Computed values

KAg2BiCl6 (space group R3, no. 146) / r²SCAN+rVV10 / electron effective mass: 1.40 m₀
Sc7GeS5 (space group Cmcm) / r2SCAN / Drude plasma frequency: 2.40 eV / √⟨v_F²⟩: 2.64 ×10⁵ m/s / ρ0λ product: 24.6 ×10⁻¹⁶ Ω m² / minimum plasma frequency: 1.91 eV / plasma frequency along the direction where it is highest: 2.66 eV / product of resistivity and electron mean free path along the most favourable axis: 20.5 ×10⁻¹⁶ Ω m²
Mg2CuGe2 (space group C2/m, no. 12) / r2SCAN (remark: metallic, and in good metals electrons carry most of the heat) / Pugh's ductility index (B/G): 3.15 / longitudinal sound velocity: 4.67 km s⁻¹ / speed of sound (transverse waves): 2.21 km s⁻¹ / Debye-averaged speed of sound: 2.48 km s⁻¹ / θD: 285 K / minimum phonon thermal conductivity: 0.75 W m-1 K-1
Sr21In8Pb7 (space group Fm-3m, no. 225) / r2SCAN / Sr 4d contribution to N(EF) in states per eV per Sr atom: 0.43 / In 5s contribution to N(EF) in states per eV per In atom: 0.012 / In 5p contribution to N(EF) in states per eV per In atom: 0.33 / Pb 6s contribution to N(EF) in states per eV per Pb atom: 0.003 / Pb 6p contribution to N(EF) in states per eV per Pb atom: 1.66
Y5Ir3 (space group P4/ncc, no. 130) / r2SCAN / incompressibility: 89 GPa
MgIr (space group Pm-3m, no. 221) / r2SCAN / unscreened intraband plasma energy: 8.50 eV / first (lowest) plasmon energy: 16.51 eV / plasmonic figure of merit −ε′/ε″ at 633 nm: 1.9 / solar energy absorption of an opaque layer: 24 % / VLT (10 nm film): 45 % / average interband ε₂ between 800 and 2500 nm: 4.1
AgNiF6 (space group R-3, no. 148) / r²SCAN+U / calculated VBM–CBM gap: 0.45 eV
ZrNi2Cu (space group Pmmn, no. 59) / r2SCAN / ε2^inter(0.5 eV): 41 / ε2^inter(0.75 eV): 36 / ε2^inter(1 eV): 33 / ε2^inter(1.25 eV): 30 / ε2^inter(1.5 eV): 27 / ε2^inter(2 eV): 25
Hf2TiRh9 (space group P4/mmm, no. 123) / r2SCAN / spectral extent of optical hyperbolicity: 0.00 eV / average interband ε₂ between 800 and 2500 nm: 43
NiMn3O8 (space group R-3m) / r²SCAN+U shifted to the HSE06 gap / ordinary refractive index at 589 nm: 2.71 / real part of the refractive index for E ∥ c at 589 nm: 2.84
gamma-CsPbI3 (space group Pnma) / r²SCAN+rVV10 / electron effective mass along c: 0.29 m₀ / electron effective mass along a: 0.32 m₀ / electron effective mass me* along the b direction: 0.55 m₀
Ca2GdSbO6 (space group Pc, no. 7) / r2SCAN / Curie point: 0.20 K / TMF: 0.27 K / Weiss temperature: 0.27 K / spin wave (SW) bandwidth WSW: 0.039 meV / spin-wave stiffness: 0.093 meV Å² / exchange stiffness parameter: 0.00 pJ/m
CoNi5Ir2 (space group Pbam, no. 55) / r2SCAN / saturation magnetization: 0.98 T / Fermi-level spin polarization: -44 %
VMn3Ga2C2 (space group P3m1, no. 156) / r2SCAN / heat of formation: -0.27 eV atom⁻¹
Sc4O4Se3 (space group Amm2, no. 38) / r2SCAN / mean Bader effective charge QB of Sc: 2.02 e / mean Bader effective charge QB of O: -1.36 e / mean Bader effective charge QB of Se: -0.88 e
Sc4Rh3Ir (space group I4/mmm, no. 139) / r2SCAN / mean Bader effective charge QB of Sc: 1.59 e / mean Bader effective charge QB of Rh: -1.47 e / mean Bader effective charge QB of Ir: -1.94 e
Mg3MnO4 (space group Cmmm) / HSE06 / largest unsigned sphere-projected magnetic moment among manganese sites: 4.22 Bohr magnetons
Rb2InAt6O18 (space group R-3, no. 148) / r2SCAN / magnetic moment: 0.04 μB per atom
BaPbSe2 (space group Pmm2, no. 25) / r²SCAN+rVV10 / energy above hull (E_hull): 25 meV per atom / cohesive energy: 4.19 eV atom⁻¹ / crystallographic density Dx: 6.33 g/cc / formation energy per atom including spin-orbit coupling: -1.458 eV atom⁻¹
Y4CuPSe2 (space group P2/m, no. 10) / r2SCAN / DOS at the Fermi level: 0.54 per eV per atom
C17H13CuN3O6 (space group C2) / r²SCAN+rVV10 / heat of formation: -0.25 eV atom⁻¹
Nb2Cr3Si3 (space group Amm2, no. 38) / r2SCAN / shortest Cr–Cr distance: 2.41 Å / closest Cr–Si contact distance: 2.50 Å / closest Nb–Si contact distance: 2.54 Å
Rb2Ra3Br8 (space group C2/m, no. 12) / r²SCAN+rVV10 / closest Ra–Br contact distance: 3.25 Å / closest Rb–Br contact distance: 3.42 Å
Rh3PdSi2 (space group Pmc21, no. 26) / r2SCAN / volume-normalized absorption cross section of a small nanosphere in water (400–700 nm): 17 μm²/μm³ / volume-normalized absorption cross section of a small nanosphere in water (700–1350 nm): 5.1 μm²/μm³